Compound  Symmetry  Case  Functional  Result
Bi3V3N8  Pm  +2.4% uniaxial strain along [100], other dimensions held  PBE  mean nearest-neighbour (NN) spacing 1.921 Å; shortest Bi–X distance (X in the first shell) 2.199 Å; d_max from Bi to its first coordination shell 2.346 Å
SnO  -  ultrathin sheet, both in-plane lattice constants changed by -1%  LDA  mean nearest-neighbour (NN) spacing 2.121 Å; vertical height h between the lowest and highest atoms 2.708 Å; shortest O–X distance (X in the first shell) 2.121 Å; d_max from O to its first coordination shell 2.159 Å
Al4HfZrC5  R3m  (0001)-plane biaxial strain: -3%, cell clamped out of plane  PBEsol  mean nearest-neighbour (NN) spacing 2.036 Å; shortest Hf–X distance (X in the first shell) 2.277 Å; d_max from Hf to its first coordination shell 2.309 Å
wurtzite GaP  -  applied [11-20]–[0001] shear of +1.2%  PBE  mean nearest-neighbour (NN) spacing 2.377 Å; shortest P–X distance (X in the first shell) 2.377 Å; d_max from P to its first coordination shell 2.392 Å